DFT results

the reaction Ti(NH3)I* → Ti(NH3)* + I* on N/Ti-terminated TiN(100)
functional: optB88-vdW//rev-vdW-DF2
remark: the same calculation in rev-vdW-DF2 missed its lab check; the top lies below the separated reactants or products
activation barrier from the adsorbed reactant: 0.60 eV

dissociation step *CCHCHCHCHC → *CHCHCHC + *CHC on the (110) facet of Mo
functional: RPBE//rev-vdW-DF2
activation barrier from the adsorbed reactant: 0.58 eV

NH* → H* + N* on the Si-terminated PtSi(011) surface (b < a < c setting)
functional: optB88-vdW//rev-vdW-DF2
remark: the same calculation in rev-vdW-DF2 missed its lab check; the surface itself rearranges
activation barrier from the adsorbed reactant: 1.87 eV

loss of one H atom from adsorbed CH₃CH(CH₃)OH to the Ir(111) surface, leaving CH₃C(CH₃)OH* and H*, at a fluorine precoverage of 11.6 atoms per nm², lateral cell area: 1.03 nm²
functional: optB88-vdW//rev-vdW-DF2
remark: the same calculation in rev-vdW-DF2 missed its lab check on clean surfaces' barriers; the barrier may be too low, as DFT didn't follow the whole path
activation barrier from the adsorbed reactant: 0.63 eV

the reaction CCO* → C2* + O* on Co(0001)
functional: RPBE//rev-vdW-DF2
activation barrier from the adsorbed reactant: 2.43 eV

loss of one O atom from adsorbed CH₂CHCHCH₂O to the Ru(101̄1) surface, leaving CH₂CHCHCH₂* and O*
functional: RPBE//rev-vdW-DF2
activation barrier from the adsorbed reactant: 0.75 eV

the reaction Rh(acac)3* → Rh(CH3C(O)CHC(CH2)O)(acac)2* + H* on Rh(111) precovered with 2.5 CH3 per nm², 1.57 nm² cell, acac: acetylacetonate
functional: r2SCAN+rVV10//rev-vdW-DF2
remark: the same calculation in rev-vdW-DF2 missed its lab check on clean surfaces' barriers; the search may have missed a lower arrangement of the layer; the slab's lower magnetic state isn't used
activation barrier from the adsorbed reactant: 0.41 eV
energy of the transition state less that on the clean surface, both relative to the gas: 0.49 eV

the reaction Ta(CH3)3Cl* → Ta(CH3)2Cl* + CH3* on N-terminated ε-TaN(10-11)
functional: optB88-vdW//rev-vdW-DF2
remark: the same calculation in rev-vdW-DF2 missed its lab check
activation barrier from the adsorbed reactant: 0.51 eV

reaction MoH2Cp2* → MoH2(cyclo[CCHCHCHCH])(Cp)* + H* on Si-terminated Mo5Si3(110)
functional: rev-vdW-DF2
remark: this method missed its lab check; the saddle has no imaginary mode on a rigid slab
activation barrier from the adsorbed reactant: 0.76 eV
energy of the transition state relative to the gas-phase reactant: -0.81 eV

dissociation of adsorbed TaHCl₄ into TaCl₄* and H* on Al-terminated Al₃Ta(110)
functional: r2SCAN+rVV10//rev-vdW-DF2
remark: the same calculation in rev-vdW-DF2 missed its lab check
activation barrier from the adsorbed reactant: 0.32 eV

CH₂CHC(a) → CHCHC(a) + H(a) on NiSi(111)-Ni/Si
functional: optB88-vdW//rev-vdW-DF2
remark: the same calculation in rev-vdW-DF2 missed its lab check
activation barrier from the adsorbed reactant: 1.13 eV

dissociation of adsorbed MoOBr into adsorbed MoO and Br on Mo/N-terminated β-Mo₂N(001)
functional: RPBE//rev-vdW-DF2
remark: the saddle has no imaginary mode on a rigid slab
activation barrier from the adsorbed reactant: 0.84 eV

the reaction AlClF2* → AlF2* + Cl* on Al-terminated γ-TiAl(110)
functional: rev-vdW-DF2
remark: this method missed its lab check
activation barrier from the adsorbed reactant: 0.47 eV
energy of the transition state relative to the gas-phase reactant: -1.73 eV

loss of one H atom from adsorbed CH₃N(CH₃)CH₂C(CH₃)(O)O to the Cu(111) surface, leaving CH₃N(CH₃)CHC(CH₃)(O)O* and H*
functional: RPBE//rev-vdW-DF2
activation barrier from the adsorbed reactant: 0.71 eV

reaction C2H4* → 2 CH2* on Si-terminated C49-TiSi2(021) (axes a < c < b)
functional: rev-vdW-DF2
remark: this method missed its lab check
activation barrier from the adsorbed reactant: 0.77 eV
energy of the transition state relative to the gas-phase reactant: -0.41 eV

the reaction Ru(CO)5* → Ru(CO)4* + CO* on Al-terminated RuAl(100)
functional: RPBE//rev-vdW-DF2
remark: the top lies below the separated reactants or products
activation barrier from the adsorbed reactant: -0.24 eV
energy of the transition state relative to the gas-phase reactant: -0.65 eV

Si₂(ads) → 2 Si(ads) on mixed-terminated (Al/Co) CoAl(110)
functional: optB88-vdW//rev-vdW-DF2
remark: the same calculation in rev-vdW-DF2 missed its lab check
activation barrier from the adsorbed reactant: 0.44 eV

Cl loss from SiCl₂* to give SiCl* and Cl* on the Si-terminated (101̄1) facet of hexagonal-phase MoSi₂
functional: r2SCAN+rVV10//rev-vdW-DF2
remark: the same calculation in rev-vdW-DF2 missed its lab check; the saddle has no imaginary mode on a rigid slab; the surface itself rearranges
activation barrier from the adsorbed reactant: 0.24 eV
energy of the transition state relative to the gas-phase reactant: -2.51 eV

Nb(CH₃)Cl* → NbCl* + CH₃* on Si-terminated NbSi₂(101̄2)
functional: r2SCAN+rVV10//rev-vdW-DF2
remark: the same calculation in rev-vdW-DF2 missed its lab check
activation barrier from the adsorbed reactant: 0.68 eV

the reaction Al(CH3CH(CH2)CH3)Cl2* → Al(CH3CH(CH2)CH3)Cl* + Cl* on Al/Sc-terminated Al3Sc(111)
functional: rev-vdW-DF2
remark: this method missed its lab check
activation barrier from the adsorbed reactant: 0.06 eV
energy of the transition state relative to the gas-phase reactant: -1.86 eV

reaction Al(EtCp)Cl* → AlCl* + (EtCp)* on Al/Ni-terminated NiAl(110)
functional: RPBE//rev-vdW-DF2
remark: the saddle has no imaginary mode on a rigid slab
activation barrier from the adsorbed reactant: 0.71 eV

AlH(CH₃)₂F(a) → AlH(CH₃)₂(a) + F(a) on IrAl(110)-Al/Ir
functional: r2SCAN+rVV10//rev-vdW-DF2
remark: the same calculation in rev-vdW-DF2 missed its lab check; a bond is so stretched that an adsorbate may be little more than its pieces
activation barrier from the adsorbed reactant: 1.40 eV

reaction Al(iPr-amd)(C2H5)2* → Al(C2H5)2* + iPr-amd* on Al-terminated θ-CuAl2(001), iPr-amd: N,N'-diisopropylacetamidinate
functional: r2SCAN+rVV10//rev-vdW-DF2
remark: the same calculation in rev-vdW-DF2 missed its lab check; the saddle has no imaginary mode on a rigid slab; DFT didn't follow the whole path
activation barrier from the adsorbed reactant: 0.79 eV
energy of the transition state relative to the gas-phase reactant: -0.35 eV

the reaction cyclo[CH(O)CHCHCHCH]* → cyclo[CCHCH(O)CHCH]* + H* on W(110)
functional: optB88-vdW//rev-vdW-DF2
remark: the same calculation in rev-vdW-DF2 missed its lab check
activation barrier from the adsorbed reactant: 0.86 eV

splitting of adsorbed SiClI into adsorbed SiCl and one iodine adatom on the silicon-terminated (210) face of TiSi (axis lengths b < c < a)
functional: optB88-vdW//rev-vdW-DF2
remark: the same calculation in rev-vdW-DF2 missed its lab check
activation barrier from the adsorbed reactant: 0.09 eV

the reaction CH3CH2CH2CH* → CH3CH2CH2C* + H* on Sc/Si-terminated ScSi(010) (axes c < a < b)
functional: RPBE//rev-vdW-DF2
remark: the program warned about an electronic state
activation barrier from the adsorbed reactant: 0.98 eV

SiH₃CH₃* → CH₃* + SiH₃* on Si-terminated RhSi(011) (MnP-type, b < a < c)
functional: rev-vdW-DF2
remark: this method missed its lab check
activation barrier from the adsorbed reactant: 1.88 eV
energy of the transition state relative to the gas-phase reactant: 1.39 eV

dissociation of adsorbed HCHO into HCO* and H* on Si-terminated TaSi₂(101̄2)
functional: rev-vdW-DF2
remark: this method missed its lab check; the surface itself rearranges
activation barrier from the adsorbed reactant: 1.09 eV
energy of the transition state relative to the gas-phase reactant: -0.88 eV

reaction Si2* → 2 Si* on Ru/Si-terminated CsCl-type RuSi(110)
functional: rev-vdW-DF2
remark: this method missed its lab check
activation barrier from the adsorbed reactant: 0.79 eV

the reaction AlH(CH3CH(CH3)O)* → Al(CH3CH(CH3)O)* + H* on Al-terminated Al3Ti(110)
functional: optB88-vdW//rev-vdW-DF2
remark: the same calculation in rev-vdW-DF2 missed its lab check
activation barrier from the adsorbed reactant: 0.89 eV

SiH₃F(ads) → SiH₃(ads) + F(ads) on Si-terminated tetragonal WSi₂(112)
functional: RPBE//rev-vdW-DF2
activation barrier from the adsorbed reactant: 0.78 eV
energy of the transition state relative to the gas-phase reactant: 0.87 eV

loss of one H atom from adsorbed CHOH to the Pt(111) surface, leaving COH* and H*
functional: r2SCAN+rVV10//rev-vdW-DF2
remark: the same calculation in rev-vdW-DF2 missed its lab check
activation barrier from the adsorbed reactant: 0.40 eV